Relaxed structures from a DFT study of Ta(NMe2)5 adsorbed on bare In0.5Ga0.5As(110)

They can include metastable forms and reference structures, such as a clean host or a free molecule. Learned potentials proposed many of the starting structures, and made any amorphous part.

A slab (As40C10Ga20H30In20N5Ta), relaxed in r2SCAN+rVV10 with the first 32 atoms held:
126
Lattice="14.3476 0 0 -4.7253 13.5471 0 0 0 33" pbc="T T F"
As 2.444 0.86 5
As 12.024 4.247 5
As 7.255 7.634 5
As 2.487 11.021 5
As 9.668 0.518 5.185
As 4.9 3.905 5.185
As 0.132 7.292 5.185
As 9.711 10.679 5.185
In 9.822 3.061 5.726
In 5.054 6.448 5.726
In 0.286 9.835 5.726
In -4.482 13.222 5.726
Ga 2.691 3.124 5.833
Ga -2.077 6.511 5.833
Ga 7.503 9.898 5.833
Ga 2.734 13.285 5.833
As 5.932 0.875 7.337
In 13.05 3.345 7.277
As 1.163 4.262 7.337
In 8.282 6.731 7.277
As 10.743 7.649 7.337
In 3.514 10.118 7.277
As 5.975 11.035 7.337
In -1.255 13.505 7.277
Ga 5.899 3.35 7.38
Ga 1.131 6.737 7.38
Ga 10.71 10.124 7.38
Ga 5.942 13.51 7.38
As 13.013 0.725 7.492
As 8.245 4.112 7.492
As 3.476 7.498 7.492
As -1.292 10.885 7.492
As 9.548 0.832 9.436
As 4.781 4.213 9.432
As 0.015 7.613 9.441
As 9.625 10.982 9.446
As 2.284 0.664 9.543
In 2.325 3.287 9.477
Ga 9.478 3.314 9.483
As 11.843 4.078 9.523
Ga 4.725 6.694 9.472
In 11.902 6.704 9.489
As 7.088 7.457 9.528
Ga -0.082 10.102 9.535
In 7.166 10.08 9.465
As 2.287 10.852 9.505
In 2.356 13.474 9.491
Ga 9.539 13.464 9.475
As 13.089 0.835 11.454
As 8.3 4.234 11.468
As 3.58 7.624 11.451
Ga 3.488 10.089 11.521
As 5.788 0.707 11.64
Ga 13.031 3.293 11.556
As 1.027 4.088 11.607
Ga 8.261 6.7 11.586
As 10.604 7.485 11.633
As 5.833 10.863 11.568
As -1.159 10.966 11.605
Ga -1.276 13.425 11.606
In 5.842 3.329 11.695
In 1.142 6.711 11.661
In 10.704 10.119 11.722
In 5.907 13.482 11.684
Ga 2.592 3.042 13.123
Ga -2.193 6.361 13.119
Ga 7.371 9.812 13.095
Ga 2.671 13.191 13.109
In 9.809 3.071 13.209
In 5.064 6.489 13.239
In -4.482 13.264 13.235
In 0.284 9.95 13.588
As 12.16 4.023 13.749
As 2.735 10.86 13.695
As 2.587 0.708 13.787
As 7.409 7.478 13.78
As -0.125 7.36 13.859
As 9.399 10.804 13.948
As 9.439 0.62 13.961
As 4.643 4.024 13.97
H 3.312 8.308 14.827
H -2.774 8.14 14.898
H -2.381 9.972 14.933
H -1.91 11.659 15.117
H 2.325 6.872 15.196
C 2.89 7.692 15.639
C -1.835 10.662 15.57
H 10.976 6.671 15.704
N -0.427 10.261 15.703
H 0.094 12.32 15.72
H 0.099 4.59 15.943
C 11.295 7.718 15.863
H 3.735 7.274 16.205
H 10.401 8.262 16.202
H -1.344 5.514 16.342
H 1.374 11.229 16.266
C 0.301 11.402 16.287
H 3.399 10.139 16.45
N 2.045 8.506 16.501
H -2.359 10.699 16.532
C -0.391 5.176 16.735
N -1.973 7.796 16.819
Ta 0.037 8.242 16.78
H 2.19 5.105 16.895
N 0.45 6.294 17.129
C 2.891 9.486 17.171
H -0.005 11.585 17.323
H -0.57 4.497 17.58
C 1.695 5.744 17.641
H 3.676 8.967 17.743
H 11.513 6.19 17.907
H 2.39 6.525 17.935
H 2.313 10.1 17.857
C -2.456 7.208 18.069
H -1.694 10.134 18.349
H 1.492 5.112 18.516
H 11.061 7.802 18.474
N 0.079 9.028 18.595
H -1.667 7.154 18.818
C -0.963 9.894 19.118
H 1.793 8.011 19.264
H -0.538 10.83 19.501
C 0.966 8.595 19.658
H -1.49 9.407 19.95
H 1.38 9.459 20.194
H 0.425 7.978 20.39

A slab (As40C10Ga20H30In20N5Ta), relaxed in r2SCAN+rVV10 with the first 32 atoms held:
126
Lattice="14.3476 0 0 -4.7253 13.5471 0 0 0 33" pbc="T T F"
As 2.444 0.86 5
As 12.024 4.247 5
As 7.255 7.634 5
As 2.487 11.021 5
As 9.668 0.518 5.185
As 4.9 3.905 5.185
As 0.132 7.292 5.185
As 9.711 10.679 5.185
In 9.822 3.061 5.726
In 5.054 6.448 5.726
In 0.286 9.835 5.726
In -4.482 13.222 5.726
Ga 2.691 3.124 5.833
Ga -2.077 6.511 5.833
Ga 7.503 9.898 5.833
Ga 2.734 13.285 5.833
As 5.932 0.875 7.337
In 13.05 3.345 7.277
As 1.163 4.262 7.337
In 8.282 6.731 7.277
As 10.743 7.649 7.337
In 3.514 10.118 7.277
As 5.975 11.035 7.337
In -1.255 13.505 7.277
Ga 5.899 3.35 7.38
Ga 1.131 6.737 7.38
Ga 10.71 10.124 7.38
Ga 5.942 13.51 7.38
As 13.013 0.725 7.492
As 8.245 4.112 7.492
As 3.476 7.498 7.492
As -1.292 10.885 7.492
As 9.556 0.832 9.427
As 4.729 4.224 9.388
As 0.031 7.584 9.448
As 9.585 11.003 9.424
Ga 9.531 3.319 9.462
Ga 4.702 6.704 9.488
In 11.921 6.674 9.464
As 7.071 7.461 9.526
Ga -0.044 10.066 9.476
In 7.127 10.083 9.483
As 2.315 10.839 9.53
In 2.373 13.459 9.471
Ga 9.534 13.49 9.488
As 2.281 0.693 9.554
In 2.257 3.33 9.569
As 11.903 4.057 9.555
As 8.303 4.23 11.391
As 13.077 0.87 11.471
As 3.52 7.612 11.48
As -1.208 10.973 11.461
As 5.826 0.71 11.61
In 5.848 3.343 11.583
Ga 8.27 6.686 11.56
As 10.61 7.471 11.585
Ga 3.48 10.072 11.588
In 10.678 10.08 11.647
As 5.824 10.869 11.622
Ga -1.212 13.429 11.572
Ga 13.086 3.349 11.657
In 1.069 6.658 11.721
In 5.904 13.496 11.684
As 1.116 4.041 11.827
Ga -2.206 6.43 13.135
Ga 7.407 9.779 13.086
Ga 2.654 13.176 13.122
In 9.739 3.087 13.188
In 5.093 6.5 13.198
In -4.519 13.183 13.185
In 0.271 9.852 13.263
As 2.542 0.637 13.691
Ga 2.631 3.088 13.653
As 12.042 4.099 13.785
As 7.433 7.457 13.758
As 2.626 10.838 13.789
As 4.87 4.038 13.88
As 9.464 10.726 13.91
As 9.425 0.624 13.959
As -0.148 7.392 13.987
H 0.076 2.849 14.727
H 5.972 1.649 14.855
H 13.932 1.107 15.043
H 5.076 0.126 15.055
H 0.389 4.516 15.16
H -1.707 11.257 15.313
C 0.545 3.479 15.477
C 5.564 0.942 15.591
N 1.983 3.189 15.581
H 2.348 5.271 15.794
H 8.628 13.165 15.843
H -3.228 11.926 15.904
C 13.787 0.616 16.01
H 6.412 0.54 16.163
C -2.228 11.638 16.212
C 2.581 4.328 16.307
H 0.016 3.335 16.425
H 3.66 4.23 16.364
H 13.012 1.209 16.521
N 4.62 1.625 16.468
H 5.825 3.359 16.531
H 0.339 11.74 16.549
Ta 2.647 1.136 16.605
N 0.666 0.536 16.767
N -1.507 12.757 16.784
H -2.298 10.802 16.921
C 5.361 2.634 17.212
H 2.175 4.395 17.321
C -0.252 12.257 17.321
H 9.644 12.279 17.678
H 0.356 13.057 17.735
H 6.173 2.161 17.781
H 4.713 3.166 17.904
C -4.361 13.285 17.958
H -0.451 11.525 18.114
H 0.715 2.709 18.318
H 13.905 0.202 18.541
N 2.617 1.821 18.474
H -3.487 13.177 18.598
H 4.44 0.969 19.088
C 1.491 2.527 19.059
C 3.563 1.452 19.511
H 1.81 3.492 19.475
H 1.051 1.947 19.881
H 3.893 2.332 20.078
H 3.098 0.757 20.225

A slab (As40C10Ga20H30In20N5Ta), relaxed in r2SCAN+rVV10 with the first 32 atoms held:
126
Lattice="14.3476 0 0 -4.7253 13.5471 0 0 0 33" pbc="T T F"
As 2.444 0.86 5
As 12.024 4.247 5
As 7.255 7.634 5
As 2.487 11.021 5
As 9.668 0.518 5.185
As 4.9 3.905 5.185
As 0.132 7.292 5.185
As 9.711 10.679 5.185
In 9.822 3.061 5.726
In 5.054 6.448 5.726
In 0.286 9.835 5.726
In -4.482 13.222 5.726
Ga 2.691 3.124 5.833
Ga -2.077 6.511 5.833
Ga 7.503 9.898 5.833
Ga 2.734 13.285 5.833
As 5.932 0.875 7.337
In 13.05 3.345 7.277
As 1.163 4.262 7.337
In 8.282 6.731 7.277
As 10.743 7.649 7.337
In 3.514 10.118 7.277
As 5.975 11.035 7.337
In -1.255 13.505 7.277
Ga 5.899 3.35 7.38
Ga 1.131 6.737 7.38
Ga 10.71 10.124 7.38
Ga 5.942 13.51 7.38
As 13.013 0.725 7.492
As 8.245 4.112 7.492
As 3.476 7.498 7.492
As -1.292 10.885 7.492
As 9.55 0.837 9.426
As 4.759 4.226 9.415
As 0.044 7.583 9.45
As 9.585 11 9.434
As 2.255 0.713 9.509
In 2.284 3.338 9.54
Ga 9.527 3.324 9.457
As 11.884 4.075 9.535
Ga 4.68 6.715 9.549
In 11.927 6.696 9.468
As 7.046 7.468 9.509
Ga -0.041 10.062 9.465
In 7.123 10.089 9.489
As 2.326 10.809 9.54
In 2.379 13.427 9.462
Ga 9.519 13.485 9.488
As 8.38 4.261 11.423
As -1.232 11.019 11.406
As 13.071 0.868 11.478
In 5.999 3.243 11.512
Ga 8.235 6.729 11.537
Ga -1.299 13.472 11.534
As 5.802 0.65 11.595
Ga 13.066 3.344 11.604
As 10.584 7.49 11.567
As 3.569 7.575 11.625
Ga 3.48 10.033 11.612
As 5.816 10.875 11.628
As 1.068 4.046 11.742
In 1.081 6.689 11.736
In 10.671 10.106 11.68
In 5.896 13.494 11.678
Ga -2.226 6.458 13.107
Ga 7.432 9.845 13.099
Ga 2.653 13.18 13.118
In 9.828 3.096 13.211
In 0.262 9.941 13.196
In -4.501 13.233 13.213
Ga 2.504 2.971 13.51
As 4.676 4.014 13.584
In 5.027 6.623 13.624
As 2.595 0.547 13.739
As 7.491 7.527 13.717
As 12.139 4.119 13.784
As 2.62 10.854 13.799
As -0.217 7.51 13.935
As 9.419 0.636 13.958
As 9.476 10.788 13.96
H 1.96 5.54 14.401
H 0.447 4.663 14.648
H 6.97 5.211 14.85
H 7.865 3.701 15.007
C 1.41 4.916 15.105
H 5.809 1.626 15.277
H 2.529 7.131 15.338
N 2.184 3.704 15.395
H 4.627 0.356 15.619
C 7.388 4.521 15.574
H 0.348 2.684 15.67
N 4.503 6.451 15.825
H 3.62 8.382 15.912
H 1.187 5.521 15.986
C 3.334 7.33 16.04
C 5.245 1.138 16.073
H 8.178 5.045 16.128
H 1.783 1.809 16.236
C 1.322 2.791 16.165
Ta 4.384 4.028 16.282
N 6.388 3.968 16.465
H 5.702 8.075 16.503
H 6.497 6.503 16.589
C 5.544 7.009 16.707
H 5.945 0.658 16.769
N 4.4 2.1 16.778
H 7.784 2.443 16.903
H 2.939 7.228 17.058
H 1.132 3.166 17.177
C 7.105 3.131 17.424
H 3.16 0.566 17.519
H 1.689 5.276 17.655
H 5.233 6.918 17.758
C 3.728 1.433 17.878
H 6.428 2.547 18.04
H 7.721 3.762 18.078
N 3.636 4.565 18.054
H 3.048 2.11 18.389
C 2.361 5.101 18.487
H 4.465 1.054 18.601
H 5.482 4.065 18.972
H 2.498 6.047 19.025
H 1.873 4.403 19.183
C 4.49 4.425 19.229
H 4.607 5.395 19.728
H 4.043 3.732 19.954

A slab (As40C10Ga20H30In20N5Ta), relaxed in r2SCAN+rVV10 with the first 32 atoms held:
126
Lattice="14.3476 0 0 -4.7253 13.5471 0 0 0 33" pbc="T T F"
As 2.444 0.86 5
As 12.024 4.247 5
As 7.255 7.634 5
As 2.487 11.021 5
As 9.668 0.518 5.185
As 4.9 3.905 5.185
As 0.132 7.292 5.185
As 9.711 10.679 5.185
In 9.822 3.061 5.726
In 5.054 6.448 5.726
In 0.286 9.835 5.726
In -4.482 13.222 5.726
Ga 2.691 3.124 5.833
Ga -2.077 6.511 5.833
Ga 7.503 9.898 5.833
Ga 2.734 13.285 5.833
As 5.932 0.875 7.337
In 13.05 3.345 7.277
As 1.163 4.262 7.337
In 8.282 6.731 7.277
As 10.743 7.649 7.337
In 3.514 10.118 7.277
As 5.975 11.035 7.337
In -1.255 13.505 7.277
Ga 5.899 3.35 7.38
Ga 1.131 6.737 7.38
Ga 10.71 10.124 7.38
Ga 5.942 13.51 7.38
As 13.013 0.725 7.492
As 8.245 4.112 7.492
As 3.476 7.498 7.492
As -1.292 10.885 7.492
As 9.566 0.829 9.436
As 4.745 4.222 9.405
As 9.582 11.004 9.43
As 2.254 0.717 9.5
Ga 9.526 3.317 9.469
Ga 4.7 6.7 9.491
In 11.918 6.678 9.469
As 7.065 7.463 9.526
As 0.038 7.565 9.456
Ga -0.039 10.047 9.463
In 7.125 10.086 9.489
As 2.322 10.832 9.534
In 2.383 13.458 9.472
Ga 9.52 13.489 9.493
In 2.268 3.344 9.561
As 11.899 4.058 9.559
As 8.306 4.228 11.411
As -1.228 11.008 11.396
As 13.092 0.86 11.504
As 3.52 7.594 11.496
Ga -1.268 13.466 11.5
As 5.801 0.704 11.594
In 5.849 3.329 11.617
Ga 13.109 3.342 11.645
Ga 8.257 6.685 11.559
As 10.59 7.486 11.583
Ga 3.494 10.062 11.594
As 5.84 10.859 11.646
In 1.069 6.63 11.739
In 10.671 10.101 11.667
In 5.912 13.49 11.698
As 1.144 3.996 11.839
Ga -2.211 6.456 13.121
Ga 7.424 9.778 13.13
Ga 2.641 13.197 13.107
In 9.78 3.104 13.196
In 5.074 6.456 13.223
In 0.267 9.925 13.181
In -4.458 13.2 13.214
As 2.656 0.503 13.705
Ga 2.617 2.962 13.717
As 12.093 4.121 13.785
As 7.42 7.437 13.768
As 2.619 10.858 13.777
As 4.835 3.986 13.927
As -0.183 7.491 13.944
As 9.408 0.643 13.96
As 9.481 10.746 13.961
H 0.453 4.701 14.518
H 0.014 2.444 14.91
H 1.99 5.448 14.96
H 5.058 0.666 15.258
C 1.218 4.754 15.297
N 1.799 3.424 15.549
C 0.679 2.49 15.783
H 1.058 1.486 15.98
H 5.759 2.131 15.952
H 3.813 6.763 15.97
C 5.212 1.219 16.195
H 0.721 5.173 16.175
H 5.994 5.631 16.245
H -1.678 13.217 16.372
H 0.069 2.812 16.632
N 3.925 1.527 16.795
H 5.822 0.596 16.861
C 3.566 6.304 16.942
H 2.481 6.278 17.017
H 6.077 4.106 17.128
N 4.16 4.99 17.062
C 5.611 5.09 17.118
C 3.228 0.326 17.231
Ta 3.269 3.268 17.413
H 2.256 0.567 17.667
H 3.952 6.971 17.724
H 5.917 5.629 18.024
H -0.912 13.321 17.979
H 1.03 5.335 18.102
H -0.291 4.187 18.341
N 1.664 3.379 18.577
C 0.715 4.469 18.681
H 5.291 1.128 18.801
N 4.417 3.018 19.071
H 0.476 1.772 19.278
C 5.225 1.917 19.542
H 2.21 1.643 19.634
C 1.376 2.34 19.55
H 0.632 4.789 19.728
H 3.847 4.937 19.735
H 6.248 2.247 19.778
C 4.354 4.042 20.099
H 5.36 4.332 20.431
H 4.815 1.483 20.468
H 1.203 2.779 20.541
H 3.811 3.685 20.986

A slab (As40C10Ga20H30In20N5Ta), relaxed in r2SCAN+rVV10 with the first 32 atoms held:
126
Lattice="14.3476 0 0 -4.7253 13.5471 0 0 0 33" pbc="T T F"
As 2.444 0.86 5
As 12.024 4.247 5
As 7.255 7.634 5
As 2.487 11.021 5
As 9.668 0.518 5.185
As 4.9 3.905 5.185
As 0.132 7.292 5.185
As 9.711 10.679 5.185
In 9.822 3.061 5.726
In 5.054 6.448 5.726
In 0.286 9.835 5.726
In -4.482 13.222 5.726
Ga 2.691 3.124 5.833
Ga -2.077 6.511 5.833
Ga 7.503 9.898 5.833
Ga 2.734 13.285 5.833
As 5.932 0.875 7.337
In 13.05 3.345 7.277
As 1.163 4.262 7.337
In 8.282 6.731 7.277
As 10.743 7.649 7.337
In 3.514 10.118 7.277
As 5.975 11.035 7.337
In -1.255 13.505 7.277
Ga 5.899 3.35 7.38
Ga 1.131 6.737 7.38
Ga 10.71 10.124 7.38
Ga 5.942 13.51 7.38
As 13.013 0.725 7.492
As 8.245 4.112 7.492
As 3.476 7.498 7.492
As -1.292 10.885 7.492
As 9.552 0.834 9.431
As 4.785 4.212 9.438
As 0.024 7.596 9.438
As 9.596 10.989 9.438
As 2.27 0.684 9.525
In 2.318 3.311 9.492
Ga 9.489 3.317 9.487
As 11.857 4.069 9.537
Ga 4.716 6.698 9.489
In 11.91 6.692 9.482
As 7.084 7.457 9.527
Ga -0.046 10.078 9.479
In 7.132 10.081 9.485
As 2.319 10.838 9.534
In 2.371 13.461 9.48
Ga 9.525 13.475 9.485
As 13.075 0.846 11.472
As 8.328 4.226 11.476
As 3.558 7.61 11.486
As -1.208 10.984 11.471
As 5.808 0.69 11.621
Ga 13.024 3.309 11.604
As 1.032 4.084 11.646
Ga 8.278 6.692 11.57
As 10.628 7.469 11.631
Ga 3.494 10.074 11.594
As 5.834 10.881 11.619
Ga -1.262 13.447 11.56
In 5.874 3.316 11.686
In 1.1 6.709 11.698
In 10.677 10.094 11.691
In 5.886 13.506 11.696
Ga 2.623 3.019 13.143
Ga -2.153 6.405 13.15
Ga 7.422 9.826 13.107
In 0.302 9.853 13.247
In -4.481 13.243 13.22
Ga 2.641 13.182 13.15
In 9.787 3.115 13.309
In 5.06 6.493 13.281
As 2.6 0.657 13.738
As 7.43 7.49 13.737
As 12.169 4.065 13.804
As 2.647 10.836 13.795
As 4.689 4.001 13.946
As 9.425 0.618 13.975
As -0.092 7.385 13.979
As 9.476 10.785 13.96
H 5.343 0.831 15.079
H 8.137 3.976 15.161
H 6.607 2.032 15.39
H 4.429 7.134 15.469
H 7.167 5.402 15.561
H 1.732 3.699 15.83
C 5.97 1.288 15.865
H 3.256 5.876 15.947
H 2.785 2.274 16.03
C 7.814 4.646 15.998
H 6.609 0.49 16.277
C 4.022 6.543 16.337
H 8.729 5.132 16.367
C 2.23 3.039 16.568
H 6.467 7.392 16.691
H 3.743 0.304 16.793
H 8.488 2.276 16.838
N 5.153 1.884 16.901
N 7.137 3.902 17.015
N 5.057 5.84 17.03
H 3.547 7.316 16.961
H 1.42 2.552 17.132
N 3.109 3.783 17.434
C 4.344 0.855 17.531
Ta 5.146 3.827 17.513
C 6.041 6.796 17.513
C 8.044 2.928 17.605
H 1.727 5.389 17.592
H 4.982 0.121 18.043
H 6.863 6.293 18.018
H 8.873 3.434 18.118
C 2.336 4.73 18.225
H 5.581 7.503 18.22
H 3.663 1.284 18.265
H 7.524 2.296 18.327
H 2.991 5.353 18.837
H 1.644 4.197 18.891
N 5.326 3.774 19.484
H 7.19 4.75 19.545
H 3.504 2.794 19.859
C 6.443 4.341 20.221
C 4.376 3.162 20.395
H 6.928 3.575 20.842
H 4.834 2.321 20.933
H 6.103 5.143 20.89
H 4.036 3.887 21.147
